| Formula | Symmetry | Functional | Volumetric mass density [g/cc] | Cohesive energy E_c [eV per atom] |
|---|---|---|---|---|
| CsSbO2 | C2/c, monoclinic | DFT-r2SCAN | 4.94 | 3.86 |